Simulation summary

methylated a-SiO₂ slab modeling SiOCH, bearing 2.8 Si-CH₃ groups and 1.4 OH groups per nm², methanesulfonic acid adsorbed, 1.45 nm² cell by transition-state theory on optB88-vdW//r2SCAN+rVV10 (remark: not checked against measurements; one patch of a glass that a learned potential made; the slab may have a lower form) => Arrhenius desorption activation energy of the intact molecule at 250 °C 1.00 eV, decadic logarithm of the molecular desorption rate constant in s⁻¹ at 150 °C 5.8, decadic logarithm of the molecular desorption rate constant in s⁻¹ at 250 °C 8.1, decadic logarithm of the molecular desorption rate constant in s⁻¹ at 350 °C 9.6, decadic logarithm of the molecular desorption rate constant in s⁻¹ at 450 °C 10.7